1. ABC-type thermal ALD of TiSi$_2$ (A = TiCl$_4$, B = SiHCl$_3$, C = H$_2$) on the Si-terminated C54-TiSi$_2$(111) surface, doses: 10 Pa for 2 s then 100 Pa for 10 s then 100 Pa for 10 s, with 5 s purges: a mean-field microkinetic model on r2SCAN+rVV10//rev-vdW-DF2 (worse than guessing on published processes) (remark: this model missed its lab check; saturation is unsure, as dense layers rebuild the surface; etching; that may be false, as this functional puts deposition too far uphill) net growth per cycle (GPC) of Si at 400 °C -3.9 atoms/nm², net growth per cycle (GPC) of Ti at 400 °C -1.9 atoms/nm²